Calculated properties

At the GGA-PBEsol level, a NaAgCdSe2(11-20) slab (P3m1) (6.5 Å film) shows a ⟨d_NN⟩ of 2.632 Å, a slab thickness between the outermost nuclei of 5.053 Å and a shortest interatomic distance of 2.522 Å.
At the HSE level, the (001) surface of RbBS3 (P21/c) (8.4 Å film) shows a ⟨d_NN⟩ of 2.169 Å, a slab thickness between the outermost nuclei of 9.865 Å and a shortest interatomic distance of 1.748 Å.